First-principles data

TaSi₃₁ [Cm]
functional: r²SCAN
mass per unit volume: 2.67 g cm⁻³
energy above the lowest-energy combination of other phases: 162 meV atom⁻¹
cohesive energy per atom: 4.65 eV/atom

TiAg₃KTe₄ [P4̄3m]
functional: r2SCAN+rVV10
mass per unit volume: 5.05 g cm⁻³
energy above the lowest-energy combination of other phases: 71 meV atom⁻¹
cohesive energy per atom: 3.32 eV/atom

Ir₂Nd₅ [C2/c]
functional: r²SCAN
mass per unit volume: 9.09 g cm⁻³
energy above the lowest-energy combination of other phases: -17 meV atom⁻¹
DOS(EF): 0.94 per eV per atom

Cs₂PtI₆O₁₈ [R3̄]
functional: r²SCAN
mass per unit volume: 5.43 g cm⁻³
energy above the lowest-energy combination of other phases: -13 meV atom⁻¹
cohesive energy per atom: 3.02 eV/atom

BiAl(BO3)2 [R-3]
functional: r²SCAN
mass per unit volume: 5.76 g cm⁻³
energy above the lowest-energy combination of other phases: 3 meV atom⁻¹
cohesive energy per atom: 6.01 eV/atom

PaOsAl2 [Fm-3m]
functional: r²SCAN
mass per unit volume: 11.23 g cm⁻³
energy above the lowest-energy combination of other phases: 416 meV atom⁻¹
cohesive energy per atom: 5.57 eV/atom

Si₂Se [Cmcm]
functional: r2SCAN+D4
mass per unit volume: 3.26 g cm⁻³
energy above the lowest-energy combination of other phases: 53 meV atom⁻¹

NpBa₆O₈ [Fm3̄m]
functional: r²SCAN
mass per unit volume: 6.08 g cm⁻³
energy above the lowest-energy combination of other phases: 26 meV atom⁻¹
cohesive energy per atom: 5.58 eV/atom

Hf₄C₃ [C2/c]
functional: r²SCAN
mass per unit volume: 12.47 g cm⁻³
energy above the lowest-energy combination of other phases: -5 meV atom⁻¹
cohesive energy per atom: 7.89 eV/atom
DOS(EF): 0.25 per eV per atom

niobium(II) sulfide [P6̄m2]
functional: r²SCAN
mass per unit volume: 6.64 g cm⁻³
energy above the lowest-energy combination of other phases: 83 meV atom⁻¹
cohesive energy per atom: 5.76 eV/atom
DOS(EF): 0.63 per eV per atom

Ti₂HfN₃ [Immm]
functional: PBEsol
mass per unit volume: 8.68 g cm⁻³
energy above the lowest-energy combination of other phases: 34 meV atom⁻¹
DOS(EF): 0.39 per eV per atom

Mo2Cr [Cmcm]
functional: r²SCAN
mass per unit volume: 9.32 g cm⁻³
energy above the lowest-energy combination of other phases: 143 meV atom⁻¹
cohesive energy per atom: 4.77 eV/atom
DOS(EF): 0.39 per eV per atom